DFT results

| compound | symmetry | case | method | result |
|---|---|---|---|---|
| zinc-blende ZnSe | F-43m | Pb on Zn's site | r2SCAN meta-GGA | Bader charge on Pb for defect charge state q = +2 1.03 e; Bader charge on Pb for defect charge state q = +1 0.94 e; Bader charge on Pb for defect charge state q = 0 0.88 e |
| MgAl2O4 spinel | Fd-3m, #227 | point defect Pb_Al | r2SCAN meta-GGA | Bader charge on Pb for defect charge state q = +1 2.17 e; Bader charge on Pb for defect charge state q = 0 1.65 e; Bader charge on Pb for defect charge state q = -1 1.26 e |